First-principles data

orthorhombic Zr2IrCu in Pmc21, orthorhombic by r2SCAN meta-GGA → G-modulus 46 GPa, Young's modulus 125 GPa
rhombohedral RaSrO2 in R-3m, rhombohedral by r2SCAN meta-GGA → G-modulus 42 GPa, Young's modulus 107 GPa
monoclinic Sm2Pd4Ga3 in C2/m, monoclinic by r2SCAN meta-GGA → G-modulus 22 GPa, Young's modulus 61 GPa
orthorhombic CuGeAsSe in Pmn21, orthorhombic by r2SCAN meta-GGA → G-modulus 34 GPa, Young's modulus 87 GPa
hexagonal KZnSb in P63/mmc, hexagonal by r2SCAN+rVV10 → G-modulus 22 GPa, Young's modulus 54 GPa
orthorhombic Ba3Au4Ge4 in Immm, orthorhombic by r2SCAN meta-GGA → G-modulus 26 GPa, Young's modulus 68 GPa
monoclinic Zn16Hf7NbO32 in C2/m, monoclinic by r2SCAN meta-GGA → G-modulus 48 GPa, Young's modulus 124 GPa
monoclinic KNaZnP2O7 in P21/c, monoclinic by r2SCAN meta-GGA → G-modulus 20 GPa, Young's modulus 53 GPa
orthorhombic Ra2BiFeS5 in Pnma, orthorhombic by r2SCAN+rVV10 → G-modulus 19 GPa, Young's modulus 48 GPa
rhombohedral Ba8SrAg6 in R-3, rhombohedral by r2SCAN meta-GGA → G-modulus 7 GPa, Young's modulus 18 GPa
monoclinic NpSe3 in P21/m, monoclinic by r2SCAN+rVV10 → G-modulus 16 GPa, Young's modulus 42 GPa
monoclinic Li2CuAlO4 in P2/m, monoclinic by r2SCAN meta-GGA → G-modulus 97 GPa, Young's modulus 239 GPa